Relaxed structures from a DFT study of a regular Si-O bond near the interface of SiO2 on Si0.5Ge0.5(001) strained to Si

They can include metastable forms and reference structures, such as a clean host or a free molecule. Learned potentials proposed many of the starting structures, and made any amorphous part.

A reaction's end (Ge44H9NO69Si89), relaxed in r2SCAN:
212
Lattice="10.8886 0 0 0 10.8886 0 0.5626 0.159 30.5215" pbc="T T T"
O 2.877 8.142 0.127
O 8.386 2.65 0.24
Si 4.42 4.123 0.619
Si 1.71 7.062 0.58
Si 3.948 9.305 0.611
Si 1.325 1.222 0.699
Si 7.293 1.52 0.748
Si 7.509 7.33 0.744
Si 9.149 9.084 0.732
Si 9.46 3.759 0.831
Si 2.816 5.373 1.857
Ge 0.148 8.209 1.949
Ge 5.629 8.21 1.929
Ge 5.731 2.774 2.04
Si 8.32 5.476 1.98
Si 2.819 10.859 1.991
Si 8.287 10.8 2.105
Ge 0.109 2.607 2.173
Ge 4.221 1.37 3.35
Ge 4.211 6.748 3.296
Si 1.538 4.065 3.382
Ge 9.716 6.774 3.415
Si 1.494 9.535 3.417
Si 7.027 4.142 3.46
Si 6.882 9.536 3.471
Ge 9.62 1.244 3.554
Si 2.877 8.158 4.731
Si 2.889 2.748 4.778
Si 8.321 2.747 4.847
Ge 0.173 5.378 4.838
Ge 5.559 5.416 4.82
Si 8.307 8.174 4.782
Ge 0.147 10.788 4.92
Ge 5.532 10.879 4.86
Ge 1.547 1.367 6.214
Ge 6.958 1.379 6.238
Si 4.191 4.07 6.226
Si 9.662 4.052 6.248
Ge 1.565 6.802 6.203
Ge 6.972 6.809 6.212
Si 4.152 9.494 6.209
Si 9.608 9.469 6.262
Ge 5.577 2.757 7.647
Si 2.863 5.407 7.631
Si 8.295 5.393 7.61
Ge 0.142 8.153 7.631
Ge 5.572 8.197 7.624
Si 2.834 10.838 7.618
Si 8.283 10.85 7.633
Ge 0.155 2.727 7.657
Ge 4.171 1.345 9.008
Si 1.538 4.07 9.046
Si 6.973 4.082 9.049
Ge 4.195 6.795 9.05
Ge 9.639 6.754 9.023
Si 1.499 9.516 9.035
Si 6.941 9.536 9.045
Ge 9.625 1.335 9.056
Si 2.875 2.733 10.439
Ge 11.02 5.371 10.445
Si 2.84 8.195 10.438
Si 8.288 8.157 10.389
Ge 5.542 10.88 10.44
Si 8.292 2.741 10.46
Ge 5.59 5.403 10.464
Ge 11.012 10.83 10.469
Ge 1.543 1.35 11.848
Ge 1.524 6.771 11.837
Si 9.585 9.469 11.812
Si 4.15 9.562 11.841
Ge 6.902 1.392 11.869
Si 4.205 4.06 11.862
Si 9.643 4.057 11.871
Ge 6.989 6.804 11.86
Si 2.889 5.403 13.248
Ge 10.945 8.105 13.209
Ge 5.558 8.233 13.184
Si 8.21 10.795 13.169
Ge 11.047 2.724 13.254
Si 8.321 5.403 13.278
Si 2.846 10.877 13.311
Ge 5.544 2.782 13.368
Ge 9.589 1.247 14.501
Si 1.561 4.074 14.648
Ge 4.24 6.845 14.618
Si 1.44 9.44 14.553
Si 6.887 9.526 14.65
Si 6.996 4.14 14.738
Ge 4.146 1.384 14.816
Ge 9.62 6.765 14.753
Si 10.908 10.709 15.857
Si 8.344 2.647 15.963
Si 2.776 8.157 15.972
Ge 11.099 5.376 16.102
Ge 5.783 5.702 16.112
Si 8.223 8.213 16.056
Si 2.988 2.985 16.203
Ge 5.598 10.872 16.162
O 1.052 0.826 16.638
Si 10.053 3.584 17.241
Si 4.197 4.59 17.342
Si 9.397 9.726 17.33
Si 7.288 1.146 17.415
Si 1.798 6.574 17.408
Si 3.979 9.577 17.361
Si 0.78 1.986 17.737
O 2.272 2.642 17.696
Ge 6.921 7.163 17.767
O 3.043 5.628 17.911
O 8.389 10.91 17.898
H 3.07 10.555 18.029
O 4.976 3.94 18.614
H 9.626 3.958 18.6
O 9.983 8.92 18.627
O 6.757 1.967 18.723
O 1.105 7.211 18.742
Si 5.361 8.561 18.91
O 11.222 1.241 19.107
Si 6.281 3.373 19.371
O 7.511 4.436 19.381
O 9.581 6.349 19.374
Si 10.581 7.636 19.435
Si 8.006 5.978 19.616
O 5.955 9.872 19.729
H 1.995 10.002 19.893
O 4.817 7.545 20.097
H 2.376 8.544 20.573
Si 10.844 1.501 20.67
N 2.065 9.488 20.767
O 5.795 3.108 20.874
O 10.877 8.122 20.926
O 9.246 1.419 20.973
O 0.579 2.94 21.034
O 7.789 6.267 21.211
Si 5.725 10.443 21.235
O 4.652 0.771 21.316
H 2.758 9.973 21.331
O 0.623 0.322 21.525
O 3.197 2.927 21.521
Si 4.676 2.343 21.747
Si 4.708 7.685 21.716
Si 11.157 9.576 21.727
O 1.718 5.123 21.819
O 7.109 10.963 21.822
O 9.5 9.841 21.941
Si 1.747 3.498 21.994
Si 8.684 0.324 22.062
O 3.178 7.351 22.107
O 5.077 9.219 22.098
O 5.634 6.665 22.529
Si 7.126 6.064 22.68
Si 2.407 6.143 22.86
O 7.053 4.506 23.131
O 0.848 9.214 23.206
O 5.184 2.55 23.271
O 8.811 0.943 23.549
O 1.366 3.021 23.488
O 3.508 5.247 23.633
O 7.866 6.917 23.835
O 1.385 6.751 23.938
Si 6.234 3.479 24.094
H 1.898 3.294 24.242
Si 0.723 8.159 24.403
O 10.094 7.845 24.801
O 7.215 2.51 24.928
Si 8.131 1.174 24.981
O 5.399 4.368 25.162
Si 3.963 5.097 25.167
Si 8.681 7.224 25.2
O 7.228 10.764 25.397
O 1.471 8.739 25.701
O 2.799 4.16 25.807
O 4.059 6.549 25.852
O 9.333 1.423 26.034
O 8.842 5.818 26.006
O 7.964 8.322 26.162
O 5.453 8.814 26.199
Si 6.907 9.527 26.402
H 2.915 10.666 26.466
O 0.797 2.649 26.642
Si 4.561 7.657 26.922
Si 2.197 9.476 26.935
Si 10.188 2.22 27.138
Si 2.068 3.532 27.104
O 9.414 3.609 27.487
Si 9.023 5.188 27.486
O 3.269 8.402 27.555
O 3.15 2.596 27.851
O 5.306 4.157 27.91
O 6.941 10.156 27.905
O 5.431 6.842 28.033
O 1.099 9.938 28.038
O 1.644 4.754 28.064
O 5.426 1.45 28.236
O 10.214 6.03 28.225
O 7.629 5.355 28.283
O 10.381 1.184 28.378
Si 4.606 2.814 28.514
Si 6.051 5.447 28.582
Si 6.19 0.219 28.977
Si 0.621 5.51 29.055
Si 11.042 10.753 29.064
O 9.927 9.739 29.679
O 1.45 6.698 29.772
H 7.768 7.26 29.835
O 5.12 10.207 29.802
O 7.276 0.896 29.96
O 4.465 3.111 30.102
O 10.959 4.441 30.125
H 2.457 2.295 30.232
O 5.8 5.362 30.191
O 0.984 0.308 30.375

A reaction's end (Ge44H9NO69Si89), relaxed in r2SCAN:
212
Lattice="10.8886 0 0 0 10.8886 0 0.5626 0.159 30.5215" pbc="T T T"
O 2.888 8.172 0.112
O 8.401 2.678 0.237
Si 4.423 4.157 0.612
Si 1.715 7.101 0.572
Si 3.962 9.332 0.603
Si 1.335 1.258 0.685
Si 7.307 1.55 0.746
Si 7.524 7.359 0.748
Si 9.166 9.108 0.736
Si 9.461 3.795 0.837
Si 2.824 5.406 1.847
Ge 5.644 8.244 1.926
Ge 5.747 2.812 2.031
Si 8.331 5.508 1.99
Ge 0.167 8.244 1.954
Si 2.834 10.893 1.975
Si 8.306 10.832 2.099
Ge 0.129 2.647 2.162
Ge 4.241 1.402 3.338
Ge 4.227 6.779 3.286
Si 1.559 4.098 3.377
Ge 9.739 6.805 3.415
Si 1.518 9.572 3.412
Ge 9.642 1.28 3.542
Si 7.041 4.172 3.462
Si 6.906 9.567 3.467
Si 2.904 8.194 4.725
Si 2.916 2.782 4.77
Si 8.348 2.781 4.841
Ge 0.201 5.413 4.836
Ge 5.579 5.453 4.815
Si 8.336 8.209 4.779
Ge 5.56 0.027 4.851
Ge 0.173 10.83 4.908
Ge 1.574 1.404 6.205
Ge 6.99 1.411 6.232
Si 4.22 4.103 6.22
Si 9.692 4.086 6.241
Ge 1.597 6.836 6.199
Ge 7.001 6.842 6.204
Si 4.185 9.529 6.2
Si 9.646 9.506 6.253
Ge 0.19 2.768 7.649
Ge 5.614 2.795 7.639
Si 2.899 5.444 7.626
Si 8.33 5.43 7.601
Ge 0.185 8.198 7.626
Ge 5.609 8.233 7.616
Si 2.869 10.876 7.604
Si 8.323 10.883 7.626
Ge 4.2 1.386 8.993
Ge 9.67 1.368 9.044
Si 1.572 4.112 9.039
Si 7.017 4.115 9.041
Ge 4.239 6.827 9.044
Ge 9.672 6.804 9.006
Si 1.559 9.548 9.035
Si 6.98 9.571 9.036
Si 2.915 2.777 10.431
Si 8.338 2.771 10.448
Ge 11.063 5.436 10.424
Si 2.911 8.234 10.449
Si 8.325 8.194 10.386
Ge 5.572 10.916 10.416
Ge 5.639 5.439 10.456
Ge 11.069 10.867 10.452
Ge 1.607 1.375 11.839
Ge 6.925 1.423 11.842
Si 9.692 4.112 11.832
Ge 1.577 6.818 11.831
Si 9.642 9.509 11.788
Si 4.25 4.104 11.855
Ge 7.03 6.834 11.865
Si 4.242 9.59 11.864
Si 8.243 10.826 13.123
Ge 11.112 2.795 13.193
Si 2.957 5.465 13.244
Ge 11.011 8.168 13.195
Ge 5.655 8.271 13.246
Si 8.366 5.425 13.264
Si 2.917 10.9 13.31
Ge 5.585 2.815 13.357
Ge 9.575 1.373 14.378
Si 1.647 4.089 14.606
Si 1.456 9.541 14.56
Si 7.006 4.192 14.733
Ge 9.686 6.794 14.702
Ge 4.254 6.929 14.664
Si 7.088 9.515 14.703
Ge 4.238 1.387 14.826
Si 10.836 10.873 15.736
Si 8.379 2.699 15.934
Ge 11.177 5.414 16.009
Si 2.751 8.234 16.034
Ge 5.826 5.765 16.128
Ge 5.724 10.84 16.145
Si 3.048 3.001 16.187
Si 8.485 8.244 16.171
O 0.972 1.06 16.487
Si 10.052 3.714 17.188
Si 4.231 4.624 17.329
Si 7.35 1.182 17.406
Si 1.791 6.577 17.431
Si 4.103 9.582 17.366
Si 9.986 9.545 17.508
Si 0.767 2.135 17.686
O 2.295 2.703 17.675
H 1.364 10.356 17.662
Ge 7.076 7.144 17.784
O 3.062 5.643 17.899
N 0.749 9.649 18.024
O 8.529 0.096 18.095
H 3.333 10.634 18.099
H 9.554 4.129 18.502
O 4.985 3.937 18.603
O 6.782 1.96 18.727
O 0.979 6.989 18.788
Si 5.443 8.489 18.902
O 9.617 8.606 18.904
H 1.111 9.34 18.915
H 8.588 0.241 19.059
O 11.231 1.4 19.072
Si 6.246 3.342 19.397
O 7.482 4.38 19.512
Si 10.524 7.43 19.583
Si 7.977 5.918 19.717
O 9.597 6.109 19.713
O 5.996 9.79 19.778
O 4.809 7.461 20.034
Si 10.889 1.188 20.624
O 9.262 1.008 20.868
O 5.723 3.027 20.874
O 11.047 8.003 21.016
O 0.651 10.671 21.137
O 4.612 0.699 21.316
O 7.622 6.334 21.258
Si 5.617 10.33 21.264
O 0.528 2.483 21.397
O 3.146 2.828 21.57
Si 4.534 7.59 21.632
Si 4.632 2.255 21.767
O 2.999 7.166 21.917
Si 10.921 9.36 21.886
O 7.006 10.818 21.922
O 1.525 4.874 21.951
Si 8.574 0.172 22.115
O 4.878 9.122 22.056
Si 1.704 3.26 22.18
O 9.344 9.64 22.167
O 5.448 6.622 22.538
Si 6.953 6.072 22.707
Si 2.296 6.011 22.808
O 6.954 4.497 23.11
O 5.166 2.469 23.283
O 0.804 9.168 23.286
O 8.785 0.974 23.492
O 3.447 5.197 23.607
O 1.514 2.802 23.712
O 1.344 6.681 23.921
O 7.658 6.913 23.899
Si 6.183 3.448 24.087
H 1.986 3.258 24.417
Si 0.657 8.044 24.442
O 9.998 7.726 24.683
O 7.211 2.52 24.915
Si 8.143 1.199 24.96
Si 3.931 5.113 25.136
O 5.337 4.329 25.151
Si 8.585 7.187 25.196
O 7.276 10.769 25.381
O 2.761 4.231 25.837
O 4.089 6.583 25.775
O 1.317 8.572 25.801
O 9.375 1.464 25.97
O 8.767 5.787 26.005
O 7.984 8.332 26.181
O 5.473 8.845 26.18
H 2.802 10.569 26.275
Si 6.929 9.546 26.4
O 0.8 2.693 26.691
Si 4.579 7.671 26.874
Si 2.145 9.419 26.904
Si 10.187 2.234 27.131
Si 2.078 3.568 27.141
O 9.382 3.601 27.491
Si 9.013 5.184 27.488
O 3.277 8.401 27.507
O 3.181 2.616 27.833
O 5.341 4.172 27.901
O 6.964 10.186 27.895
O 5.445 6.851 27.981
O 1.132 9.959 28.047
O 1.69 4.774 28.129
O 5.449 1.47 28.227
O 10.24 6.029 28.162
O 10.354 1.164 28.342
O 7.649 5.38 28.327
Si 4.633 2.836 28.506
Si 6.061 5.472 28.577
Si 6.211 0.242 28.974
Si 0.623 5.551 29.056
Si 11.047 10.764 29.058
O 9.947 9.74 29.675
O 1.428 6.759 29.768
H 7.79 7.289 29.837
O 5.14 10.225 29.789
O 7.294 0.921 29.956
O 4.485 3.137 30.092
O 10.933 4.5 30.124
H 2.47 2.322 30.211
O 5.777 5.412 30.179
O 0.975 0.358 30.362

A reaction's end (Ge44H9NO69Si89), relaxed in r2SCAN:
212
Lattice="10.8886 0 0 0 10.8886 0 0.5626 0.159 30.5215" pbc="T T T"
O 2.862 8.158 0.124
O 8.366 2.667 0.25
Si 4.39 4.128 0.614
Si 1.695 7.08 0.58
Si 3.935 9.318 0.615
Si 1.302 1.235 0.68
Si 9.132 9.083 0.739
Si 7.28 1.531 0.757
Si 7.488 7.341 0.756
Si 9.425 3.784 0.851
Si 2.802 5.391 1.853
Ge 5.614 8.23 1.937
Ge 5.704 2.78 2.034
Si 8.29 5.492 2
Ge 0.132 8.218 1.953
Si 2.8 10.879 1.979
Si 8.281 10.812 2.103
Ge 0.106 2.636 2.158
Ge 4.202 1.381 3.348
Ge 4.198 6.764 3.294
Si 1.529 4.087 3.381
Ge 9.701 6.788 3.421
Si 1.48 9.553 3.409
Ge 9.619 1.264 3.541
Si 6.996 4.152 3.461
Si 6.874 9.556 3.473
Si 2.866 8.179 4.723
Si 2.88 2.768 4.775
Si 8.313 2.764 4.834
Ge 0.165 5.397 4.839
Ge 5.543 5.435 4.821
Si 8.299 8.196 4.783
Ge 0.14 10.81 4.913
Ge 5.523 10.9 4.858
Ge 1.539 1.388 6.208
Ge 6.954 1.401 6.231
Si 4.182 4.089 6.225
Si 9.653 4.069 6.239
Ge 1.56 6.825 6.199
Ge 6.964 6.829 6.205
Si 4.144 9.513 6.201
Si 9.603 9.492 6.258
Ge 0.15 2.749 7.647
Ge 5.579 2.783 7.642
Si 2.86 5.433 7.627
Si 8.292 5.416 7.599
Ge 0.142 8.18 7.626
Ge 5.567 8.219 7.614
Si 2.831 10.861 7.608
Si 8.282 10.875 7.627
Ge 4.171 1.367 8.993
Ge 9.625 1.361 9.049
Si 1.536 4.093 9.034
Si 6.975 4.112 9.043
Ge 4.196 6.82 9.043
Ge 9.639 6.776 9.009
Si 1.501 9.543 9.031
Si 6.937 9.558 9.03
Si 2.88 2.758 10.421
Ge 11.024 5.397 10.431
Si 2.847 8.225 10.432
Si 8.289 8.182 10.369
Ge 5.543 10.903 10.425
Si 8.299 2.774 10.452
Ge 5.596 5.437 10.459
Ge 11.017 10.861 10.462
Ge 1.555 1.381 11.837
Ge 6.9 1.424 11.844
Si 4.208 4.087 11.844
Ge 1.527 6.798 11.82
Si 9.58 9.497 11.79
Si 4.162 9.588 11.838
Si 9.656 4.088 11.865
Ge 7.003 6.837 11.855
Si 8.205 10.829 13.139
Ge 11.068 2.759 13.248
Si 2.894 5.43 13.228
Ge 10.94 8.132 13.179
Ge 5.581 8.27 13.186
Ge 5.554 2.815 13.345
Si 8.339 5.436 13.273
Si 2.862 10.911 13.301
Ge 9.592 1.272 14.462
Si 1.441 9.462 14.512
Si 1.581 4.111 14.65
Ge 4.267 6.851 14.59
Si 7.012 4.161 14.718
Ge 9.634 6.808 14.749
Si 6.906 9.582 14.651
Ge 4.166 1.426 14.803
Si 10.927 10.753 15.815
Si 8.377 2.676 15.938
Si 2.789 8.177 15.903
Ge 11.117 5.418 16.103
Ge 5.818 5.723 16.09
Si 8.246 8.269 16.052
Si 3.023 3.026 16.203
Ge 5.617 10.935 16.17
O 1.067 0.929 16.52
Si 10.061 3.632 17.244
Si 3.936 9.633 17.278
Si 9.442 9.783 17.323
Si 7.329 1.212 17.43
Si 4.251 4.614 17.352
Si 1.854 6.61 17.376
Si 0.799 2.025 17.685
O 2.293 2.673 17.688
Ge 6.964 7.161 17.734
O 3.088 5.661 17.888
O 8.411 10.944 17.92
H 3.015 10.562 17.992
O 5.011 3.979 18.646
H 9.598 4.002 18.594
O 10.037 8.989 18.644
O 6.882 2.1 18.73
O 1.196 7.278 18.716
Si 5.304 8.568 18.767
O 0.356 1.193 19.008
Si 6.376 3.507 19.384
O 7.521 4.646 19.361
Si 10.703 7.712 19.414
O 9.689 6.441 19.463
O 5.872 9.904 19.602
Si 8.079 6.191 19.786
H 7.971 8.914 19.835
O 4.755 7.564 19.965
N 7.926 8.136 20.488
Si 11.007 1.297 20.596
O 5.93 3.17 20.902
O 11.051 8.243 20.918
O 9.425 1.262 20.998
H 7.072 8.25 21.02
O 0.774 2.683 21.063
Si 5.683 10.451 21.119
O 4.703 0.828 21.238
H 8.661 8.279 21.179
O 0.8 10.863 21.268
O 8.019 5.892 21.439
O 3.341 3.026 21.512
Si 4.653 7.671 21.579
Si 4.791 2.377 21.723
O 7.138 10.889 21.656
O 1.683 5.032 21.864
Si 11.031 9.529 21.906
Si 1.851 3.409 22.014
O 3.143 7.319 22.021
O 5.089 9.194 21.979
Si 8.638 0.356 22.091
O 9.46 9.844 22.217
O 5.68 6.646 22.288
Si 7.091 5.973 22.744
Si 2.411 6.116 22.815
O 5.246 2.438 23.279
O 0.869 9.187 23.297
O 6.926 4.497 23.367
O 8.621 1.091 23.516
O 1.521 2.872 23.499
O 3.551 5.285 23.615
O 1.402 6.714 23.917
O 7.688 6.942 23.912
Si 6.13 3.399 24.237
H 1.882 3.306 24.28
Si 0.694 8.064 24.45
O 10.034 7.736 24.688
Si 8.074 1.186 25.029
O 7.112 2.479 25.128
Si 3.868 5.101 25.179
Si 8.621 7.189 25.21
O 5.183 4.188 25.277
O 7.26 10.712 25.396
O 2.597 4.285 25.779
O 1.344 8.587 25.816
O 4.074 6.542 25.861
O 9.349 1.415 25.996
O 8.794 5.776 25.999
O 8.013 8.313 26.218
O 5.483 8.788 26.211
H 2.819 10.579 26.337
Si 6.931 9.503 26.432
O 0.775 2.64 26.684
Si 4.575 7.645 26.936
Si 2.154 9.42 26.943
Si 10.163 2.202 27.147
Si 2.037 3.552 27.109
O 9.375 3.583 27.493
Si 9.022 5.173 27.486
O 3.279 8.399 27.553
O 3.209 2.638 27.732
O 5.384 4.157 27.932
O 6.947 10.165 27.916
O 10.254 6.016 28.149
O 5.441 6.839 28.052
O 1.119 9.947 28.073
O 5.422 1.452 28.245
O 1.668 4.709 28.162
O 7.665 5.391 28.332
O 10.334 1.147 28.37
Si 4.623 2.834 28.49
Si 6.082 5.458 28.616
Si 6.186 0.225 28.988
Si 0.613 5.525 29.067
Si 11.016 10.738 29.079
O 9.91 9.707 29.674
O 1.431 6.731 29.765
H 7.753 7.281 29.845
O 5.114 10.207 29.8
O 7.272 0.903 29.966
O 4.411 3.146 30.071
O 10.888 4.504 30.14
H 2.42 2.26 30.159
O 5.803 5.37 30.217
O 0.919 0.317 30.403

A reaction's end (Ge44H9NO69Si89), relaxed in r2SCAN:
212
Lattice="10.8886 0 0 0 10.8886 0 0.5626 0.159 30.5215" pbc="T T T"
O 2.863 8.163 0.125
O 8.375 2.673 0.242
Si 4.41 4.146 0.629
Si 1.694 7.087 0.583
Si 3.934 9.325 0.619
Si 1.323 1.246 0.703
Si 7.503 7.357 0.745
Si 9.144 9.11 0.736
Si 7.284 1.547 0.761
Si 9.448 3.784 0.831
Si 2.803 5.395 1.858
Ge 5.621 8.233 1.931
Si 8.314 5.503 1.98
Ge 0.141 8.236 1.956
Si 2.813 10.883 1.998
Ge 5.725 2.802 2.051
Si 8.281 10.824 2.111
Ge 0.099 2.63 2.17
Ge 4.204 6.769 3.297
Ge 4.217 1.392 3.354
Si 1.531 4.085 3.383
Ge 9.71 6.797 3.418
Si 1.488 9.56 3.423
Si 7.024 4.171 3.463
Si 6.877 9.558 3.474
Ge 9.615 1.269 3.558
Si 2.873 8.181 4.733
Si 2.885 2.77 4.78
Si 8.317 2.775 4.847
Ge 0.169 5.401 4.838
Ge 5.556 5.44 4.822
Si 8.303 8.197 4.784
Ge 0.143 10.813 4.925
Ge 5.529 10.903 4.862
Ge 1.545 1.39 6.218
Ge 6.954 1.409 6.235
Si 4.193 4.089 6.225
Si 9.66 4.076 6.248
Ge 1.563 6.823 6.203
Ge 6.971 6.833 6.215
Si 4.15 9.518 6.209
Si 9.606 9.489 6.265
Si 2.867 5.429 7.625
Si 8.296 5.417 7.611
Ge 0.143 8.172 7.637
Ge 5.571 8.221 7.622
Si 2.834 10.86 7.621
Si 8.281 10.881 7.624
Ge 0.153 2.751 7.654
Ge 5.575 2.779 7.655
Ge 4.168 1.365 9.016
Ge 9.626 1.355 9.05
Si 1.545 4.091 9.035
Ge 4.196 6.815 9.044
Ge 9.641 6.771 9.031
Si 1.505 9.535 9.04
Si 6.937 9.573 9.031
Si 6.979 4.105 9.05
Si 2.865 2.753 10.44
Ge 11.042 5.388 10.443
Si 2.849 8.211 10.443
Si 8.291 8.205 10.367
Ge 5.536 10.894 10.447
Si 8.3 2.76 10.457
Ge 5.595 5.432 10.459
Ge 11.014 10.852 10.463
Si 4.199 4.091 11.846
Ge 1.531 6.795 11.846
Ge 6.986 6.869 11.828
Si 9.592 9.492 11.809
Ge 1.538 1.361 11.855
Ge 6.904 1.41 11.86
Si 9.678 4.058 11.86
Si 4.153 9.569 11.861
Si 8.372 5.485 13.176
Ge 10.955 8.136 13.213
Ge 5.564 8.252 13.226
Si 8.214 10.817 13.162
Ge 11.047 2.709 13.292
Ge 5.53 2.801 13.335
Si 2.905 5.433 13.255
Si 2.816 10.864 13.318
Ge 9.569 1.222 14.55
Si 1.593 4.083 14.645
Si 7.014 4.249 14.56
Si 1.403 9.456 14.617
Ge 9.628 6.79 14.741
Ge 4.229 6.875 14.67
Si 6.931 9.547 14.674
Ge 4.135 1.372 14.774
Si 8.324 2.819 15.802
Ge 5.876 5.708 16.048
Si 2.746 8.178 16.049
Si 10.847 10.679 15.982
Ge 11.138 5.417 16.078
Si 8.273 8.242 16.094
Ge 5.593 10.895 16.134
Si 3.017 2.958 16.192
O 1.028 0.87 16.609
Si 7.159 1.444 17.232
Si 10.033 3.641 17.166
Si 4.349 4.517 17.255
Si 3.99 9.614 17.377
Si 1.889 6.474 17.461
Si 9.636 9.398 17.58
O 8.491 0.554 17.683
Si 0.754 2.041 17.691
O 2.253 2.684 17.677
O 3.222 5.594 17.696
Ge 6.971 7.143 17.776
O 10.743 8.266 18.098
H 3.119 10.578 18.11
H 9.555 4.001 18.512
H 8.774 0.719 18.595
O 6.706 2.085 18.664
O 5.017 4.064 18.669
Si 5.344 8.514 18.885
O 11.154 1.294 19.048
O 1.395 6.574 19.031
N 8.878 9.578 19.145
H 7.932 9.916 19.229
Si 6.293 3.453 19.416
Si 10.907 7.316 19.404
O 7.558 4.465 19.503
O 9.669 6.268 19.54
Si 8.063 6.007 19.679
O 5.941 9.819 19.743
H 9.034 8.886 19.86
O 4.745 7.508 20.044
Si 10.931 1.24 20.639
O 11.072 8.145 20.787
O 5.838 3.099 20.906
O 9.339 1.165 21.012
O 0.673 2.584 21.233
O 0.728 10.761 21.191
O 4.684 0.767 21.331
O 7.775 6.384 21.251
Si 5.654 10.373 21.25
O 3.262 2.93 21.563
Si 4.566 7.639 21.652
Si 4.729 2.325 21.777
Si 10.983 9.398 21.805
O 7.08 10.821 21.843
O 1.595 4.939 21.953
O 3.045 7.239 22.021
Si 8.632 0.202 22.127
Si 1.792 3.322 22.121
O 4.937 9.168 22.068
O 9.413 9.671 22.132
O 5.534 6.647 22.473
Si 7.044 6.122 22.681
Si 2.353 6.042 22.86
O 7.036 4.555 23.125
O 0.853 9.08 23.185
O 5.25 2.523 23.3
O 8.773 0.909 23.562
O 1.539 2.802 23.626
O 3.511 5.213 23.629
O 7.718 6.98 23.879
O 1.374 6.658 23.983
Si 6.26 3.508 24.103
H 2.009 3.207 24.363
Si 0.698 8.058 24.426
O 10.044 7.774 24.73
O 7.277 2.572 24.936
Si 8.131 1.2 25.009
O 5.407 4.378 25.171
Si 3.971 5.107 25.165
Si 8.615 7.236 25.203
O 7.203 10.816 25.438
O 1.389 8.676 25.73
O 2.811 4.184 25.833
O 4.072 6.572 25.822
O 9.365 1.428 26.026
O 8.769 5.831 26.009
O 7.988 8.379 26.176
O 5.461 8.833 26.207
Si 6.904 9.559 26.428
H 2.856 10.632 26.372
O 0.796 2.689 26.663
Si 4.561 7.67 26.91
Si 2.162 9.46 26.915
Si 10.191 2.241 27.145
Si 2.073 3.562 27.129
O 9.389 3.619 27.473
Si 9 5.199 27.485
O 3.257 8.408 27.53
O 3.146 2.612 27.87
O 5.302 4.171 27.917
O 6.938 10.17 27.934
O 5.424 6.853 28.023
O 1.094 9.956 28.029
O 1.656 4.787 28.084
O 5.424 1.466 28.237
O 10.211 6.041 28.189
O 7.623 5.366 28.311
O 10.38 1.205 28.382
Si 4.606 2.829 28.526
Si 6.041 5.463 28.592
Si 6.179 0.24 28.996
Si 0.606 5.539 29.053
Si 11.043 10.771 29.066
O 9.928 9.762 29.682
O 1.419 6.735 29.776
H 7.762 7.289 29.835
O 5.1 10.231 29.809
O 7.261 0.92 29.976
O 4.471 3.125 30.113
O 10.931 4.468 30.112
H 2.454 2.325 30.242
O 5.779 5.391 30.197
O 0.998 0.327 30.366
